DFT results

m-HfO$_{2}$, interstitial F neighboring O-site F, charge -1, spin 1/2, on the O site with 3 Hf at a mean 2.08 Å, about C1 symmetry, nucleus: Hf with 7 O at 2.07 to 2.30 Å, 3.27 Å from the atom with the most spin / r²SCAN on HSE06 geometries (remark: hardly checked against measurements for such a metal; the orbital term is left out, and may be large; the isotropic part lacks core polarization) / isotropic ¹⁷⁷Hf hyperfine coupling a -21.8 MHz / axial ¹⁷⁷Hf hyperfine coupling b (A∥ = a + 2b) 4.18 MHz